4H-SiC, Ti–P complex (Ti_Si–P_Si), 4H polytype, charge 0, spin 1/2, on the quasi-cubic site of Si and the quasi-cubic site of Si, about C1 symmetry, nucleus: Si with 4 C at 1.84 to 1.91 Å, 3.02 Å from the atom with the most spin by PBEsol on HSE06 geometries → Voronoi spin population of the atom 0.008 electrons
tetragonal GeO2, Ir substitutional on Ge, at the chemical-potential limit giving the lowest formation energy, Δμ(Ir) = -0.66 eV, Δμ(Ge) = -3.25 eV (elemental references) by r²SCAN with HSE06 band edges (remark: not checked against measurements) → defect formation energy at the valence band maximum (q = +2) -1.43 eV, defect formation energy at the valence band maximum (q = +1) -1.02 eV, defect formation energy at the valence band maximum (q = 0) 0.69 eV, defect formation energy at the valence band maximum (q = -1) 3.76 eV, midgap formation energy 0.69 eV
pristine Ge(100) in the p(2×2) asymmetric-dimer structure, band of the antisymmetric C-H stretch of CH3 bonded to N (the lower in wavenumber of 2 such; one mode per cell) at the reacting site after the step Hf(NEtMe)4 → Hf(NEtMe)3* + NEtMe*, 1.3 nm² per periodic cell by r²SCAN+rVV10 (remark: the product may have lower forms) → band position (harmonic approximation) 2982 cm^-1, fundamental frequency in the Morse oscillator model 2850 cm^-1, harmonic frequency of the deuterated isotopologue (D replacing H) 2210 cm^-1
gaseous Pt(OH)(Me-amd), name: (N,N'-dimethylacetamidinato)(hydroxo)platinum by ωB97X-D3(BJ) → Pt-O internuclear distance 1.916 Å, minimum Pt–N distance between central atom and ligand 1.990 Å, center-to-ligand d_max(Pt–N) 2.034 Å, angle N-Pt-N 63 degrees, smallest N–Pt–O valence angle 133 degrees, ∠(N–Pt–O)_max 164 degrees